Calculated properties

Formula; System; Method; Remark; Result
non-crystalline InGaZnO4; "O atom (bonded to 1 In and 2 Ga; 2.61 Å from the defect) at an O vacancy holding one H (charge +1; as H on metal; the missing O was bonded to 2 In, 1 Ga and 1 Zn; nearest metals In at 2.0 Å, Zn at 2.1 Å, Ga at 2.2 Å, In at 2.8 Å and Zn at 3.2 Å)"; r²SCAN; "such values missed their lab check; a learned potential made the glass"; "nuclear quadrupole coupling constant C_Q of ¹⁷O 6.37 MHz; quadrupolar asymmetry parameter ηQ 0.47"
non-crystalline In2O3; "H atom (neighbours In at 1.85 Å (which has 5 O), In at 1.89 Å (4 O); nearest O at 2.66 and 2.80 Å) at an O vacancy holding one H (charge +1; as H on metal; the missing O was bonded to 3 In; nearest metals In at 1.6 Å, In at 2.2 Å, In at 2.4 Å, In at 3.1 Å and In at 3.8 Å)"; HSE06 on r2SCAN geometries; "such values missed their lab check, which had only other elements; a learned potential made the glass; includes a lasting rearrangement of the glass"; "²H quadrupole coupling constant C_Q 0.065 MHz; quadrupolar asymmetry parameter ηQ 0.33"
V_S+V_S pair on neighbouring sites spanning the layer of free-standing 1T-SnS2 monolayer; -; HSE; such sites, shapes and spins missed their lab check; "net spin magnetic moment (q = +2) 0.0 μB; net spin magnetic moment (q = +1) 1 μB; net spin magnetic moment (q = 0) 0.0 μB; net spin magnetic moment (q = -1) 1 μB; net spin magnetic moment (q = -2) 0.0 μB"
interface model of orthorhombic HfO2(100) on a-Al2O3; "O atom (bonded to 2 Al at 1.92 to 1.96 Å and 2 Hf at 2.03 to 2.75 Å; 0.1 Å into the orthorhombic HfO2 from the interface) in a stack"; r2SCAN ΔSCF on HSE06 geometries; "atoms' shifts narrowly missed their lab check; one small model of the interface"; O 1s BE shift (vs. mean line inside orthorhombic HfO2) 0.13 eV
low quartz (SiO2); Cu_{i}–C_{Si}, charge 0, spin 1/2, about C2 symmetry, nucleus: Cu with 2 O at 1.78 Å and 1 C at 1.91 Å, part of the defect and with the most spin; HSE; "transition-metal guests' couplings missed their lab check; much of the isotropic part may be the PAW potential's error; the orbital term is left out, and may be large"; ⁶³Cu isotropic hyperfine constant -216 MHz
AlMe2Cl adsorbed on GaN(0001), with OH on three in four of the top Ga atoms and H2O on the rest; coverage 0.95 per nm², intact; r2SCAN+rVV10; "the slab has an unscreened polarization field; the surface is metastable, as it has a lower form"; "surface distortion energy 0.66 eV; ΔE_def of the adsorbate 0.71 eV; interaction term of the adsorption energy, with adsorbate and surface in their deformed geometries -3.12 eV; non-local van der Waals contribution to the adsorption energy -0.36 eV"
amorphous In-Ga-Zn oxide (In:Ga:Zn = 10:1:1); "O atom (bonded to 3 In and 1 Ga; 3.70 Å from the defect) at interstitial H (charge +1; as a hydroxyl; nearest metals In at 2.5 Å, In at 2.6 Å, In at 2.8 Å, In at 2.9 Å and In at 2.9 Å)"; r²SCAN; "not checked against measurements; a learned potential made the glass; the structure isn't a minimum in HSE06; includes a lasting rearrangement of the glass; without the cell's charged background, about 0.2 eV higher per unit of positive charge; with the core hole its sign may differ"; "ΔEB(O 1s, initial state) with respect to the pristine-film O average 0.56 eV; initial-state chemical shift of the O 1s XPS binding energy from the same atom's defect-free value 0.41 eV"
Σ5 (210) symmetric tilt grain boundary about the [001] axis in L12 Al3Sc, with Mg substituting for Sc; 0.89 solute atoms per nm²; r²SCAN; -; "closest Mg-Al approach 2.89 Å; additional expansion perpendicular to the boundary plane vs. the clean boundary 0.00 Å"